Simulation summary

* Ra₂SrOsO₆ (I4/m, no. 87): r²SCAN Os 5d orbital occupancy per atom 5.0, DOS-weighted average of E − E_F over occupied Os 5d states -5.33 eV, O 2p orbital occupancy per atom 5.1, DOS-weighted average of E − E_F over occupied O 2p states -3.37 eV
* La₂HfIr₄Si₃ (P4̄m2, no. 115): r²SCAN La 5d orbital occupancy per atom 2.2, DOS-weighted average of E − E_F over occupied La 5d states -2.95 eV, La 4f orbital occupancy per atom 0.2, DOS-weighted average of E − E_F over occupied La 4f states -2.26 eV, Hf 5d orbital occupancy per atom 3.0, DOS-weighted average of E − E_F over occupied Hf 5d states -3.11 eV
* Gd₃AlCrS₇ (P1, no. 1): r²SCAN S 3p orbital occupancy per atom 4.7, DOS-weighted average of E − E_VBM over occupied S 3p states -3.91 eV
* KBiZn₂Cl₈ (R3̄, no. 148): r²SCAN+rVV10 K 3p orbital occupancy per atom 6.0, DOS-weighted average of E − E_VBM over occupied K 3p states -12.00 eV, Bi 6s orbital occupancy per atom 2.0, DOS-weighted average of E − E_VBM over occupied Bi 6s states -9.27 eV, Bi 6p orbital occupancy per atom 1.8, Zn 3d orbital occupancy per atom 10
* Cs₃La₂TbSe₆ (C2/m, no. 12): r²SCAN+rVV10 Se 4p orbital occupancy per atom 4.9, DOS-weighted average of E − E_VBM over occupied Se 4p states -1.14 eV
* Ca₄MgPt (F4̄3m, no. 216): r²SCAN Pt 5d orbital occupancy per atom 9.6, DOS-weighted average of E − E_F over occupied Pt 5d states -3.10 eV
* BiNi₂Te₂ (P6₃/mmc, no. 194): r²SCAN+rVV10 Te 5s orbital occupancy per atom 1.9, DOS-weighted average of E − E_F over occupied Te 5s states -11.54 eV, Te 5p orbital occupancy per atom 4.2, DOS-weighted average of E − E_F over occupied Te 5p states -3.30 eV
* SrMnGe₂ (P2₁/m, no. 11): r²SCAN Mn 3d orbital occupancy per atom 5.6, DOS-weighted average of E − E_F over occupied Mn 3d states -3.27 eV, Ge 4s orbital occupancy per atom 1.6, DOS-weighted average of E − E_F over occupied Ge 4s states -8.74 eV, Ge 4p orbital occupancy per atom 3.4, DOS-weighted average of E − E_F over occupied Ge 4p states -2.74 eV
* La₃IrPt₂Zn₃ (P6̄2m, no. 189): r²SCAN La 5d orbital occupancy per atom 2.4, DOS-weighted average of E − E_F over occupied La 5d states -2.78 eV, La 4f orbital occupancy per atom 0.2, DOS-weighted average of E − E_F over occupied La 4f states -2.31 eV, Ir 5d orbital occupancy per atom 8.4, DOS-weighted average of E − E_F over occupied Ir 5d states -2.36 eV
* Rb₂Sn(IO₃)₆ (R3̄, no. 148): r²SCAN Rb 4p orbital occupancy per atom 6.0, DOS-weighted average of E − E_VBM over occupied Rb 4p states -7.93 eV, Sn 5s orbital occupancy per atom 0.6, DOS-weighted average of E − E_VBM over occupied Sn 5s states -7.19 eV, Sn 5p orbital occupancy per atom 0.9, DOS-weighted average of E − E_VBM over occupied Sn 5p states -4.73 eV
* Dy₄GaSbS₉ (Aea2, no. 41): r²SCAN Dy 5d orbital occupancy per atom 1.8, Ga 4s orbital occupancy per atom 0.9, DOS-weighted average of E − E_VBM over occupied Ga 4s states -7.53 eV, Ga 4p orbital occupancy per atom 1.7, Sb 5s orbital occupancy per atom 1.8, DOS-weighted average of E − E_VBM over occupied Sb 5s states -7.96 eV
* Sr₂CuGeSi₂ (Fmmm, no. 69): r²SCAN Si 3p orbital occupancy per atom 3.4, DOS-weighted average of E − E_F over occupied Si 3p states -2.75 eV
* C₁₂H₈CuIN₂ (P1̄, no. 2): r²SCAN+rVV10 N 2p orbital occupancy per atom 3.3, DOS-weighted average of E − E_VBM over occupied N 2p states -5.77 eV, H 1s orbital occupancy per atom 0.6, DOS-weighted average of E − E_VBM over occupied H 1s states -7.31 eV, Cu 3d orbital occupancy per atom 9.8, DOS-weighted average of E − E_VBM over occupied Cu 3d states -1.19 eV
* Cs₃YU₂Se₆ (C2/m, no. 12): r²SCAN+rVV10 Cs 5p orbital occupancy per atom 6.0, DOS-weighted average of E − E_VBM over occupied Cs 5p states -10.09 eV, Y 4d orbital occupancy per atom 1.7, U 6d orbital occupancy per atom 2.0, U 5f orbital occupancy per atom 3.2, DOS-weighted average of E − E_VBM over occupied U 5f states -0.25 eV
* Sc₂Ag₃In₃ (Pmmm, no. 47): r²SCAN In 5p orbital occupancy per atom 2.5, DOS-weighted average of E − E_F over occupied In 5p states -2.85 eV
* ZnGa₅Bi (P4/mmm, no. 123): r²SCAN Zn 3d orbital occupancy per atom 9.9, DOS-weighted average of E − E_F over occupied Zn 3d states -7.87 eV, Ga 4s orbital occupancy per atom 1.3, DOS-weighted average of E − E_F over occupied Ga 4s states -5.60 eV, Ga 4p orbital occupancy per atom 2.0, DOS-weighted average of E − E_F over occupied Ga 4p states -4.28 eV